First-principles data

r2SCAN+rVV10 run on tetragonal LaTi2Ni (space group P4/mmm) (remark: doubtful) finished: average Fermi velocity = 2.348 10⁵ m/s
PBEsol+SOC run on hexagonal NbS (space group P63/mmc), starting from the wurtzite structure finished: average Fermi velocity = 3.663 10⁵ m/s
r2SCAN run on Ba2MgAu (space group P3m1) (remark: doubtful) finished: average Fermi velocity = 2.415 10⁵ m/s
MS-B86bl run on orthorhombic Nb3In (space group Cmmm) (remark: doubtful) finished: average Fermi velocity = 4.305 10⁵ m/s
AM05 run on AuIn2 (space group P4/mmm) (remark: doubtful) finished: average Fermi velocity = 10.18 10⁵ m/s
PBEsol run on hexagonal SrPdCd (space group P-6m2) (remark: doubtful) finished: average Fermi velocity = 6.381 10⁵ m/s
vdW-DF run on CaLuGaSi (space group Amm2), on the lattice of CaLaGaSi (remark: doubtful) finished: average Fermi velocity = 3.034 10⁵ m/s
r2SCAN run on tetragonal RhPt3 (space group P4/mmm) (remark: doubtful) finished: average Fermi velocity = 3.217 10⁵ m/s
r2SCAN run on B2 MnPd (space group Pm-3m), +3.6% shear strain between [110] and [001] (remark: not the ground state; doubtful) finished: average Fermi velocity = 5.529 10⁵ m/s
HSE06 run on orthorhombic RhPtZnCd (space group Pmmm) (remark: doubtful) finished: average Fermi velocity = 7.935 10⁵ m/s
OFR2 run on tetragonal SrCa2Si (space group P4/mmm) finished: average Fermi velocity = 3.714 10⁵ m/s
PBEsol run on Ir2CdAl (space group P4/mmm), on the lattice of Ir2ZnAl (remark: doubtful) finished: average Fermi velocity = 7.912 10⁵ m/s
OFR2 run on NiAu3 (space group I4/mmm) (remark: doubtful) finished: average Fermi velocity = 5.384 10⁵ m/s
mBEEF run on tetragonal ScLa (space group P4/nmm) (remark: doubtful) finished: average Fermi velocity = 2.150 10⁵ m/s
rSCAN run on cubic Al (space group Im-3m) (remark: doubtful) finished: average Fermi velocity = 16.45 10⁵ m/s
optB86b-vdW run on NiAs-type ScTe (space group P63/mmc) (remark: doubtful) finished: average Fermi velocity = 2.798 10⁵ m/s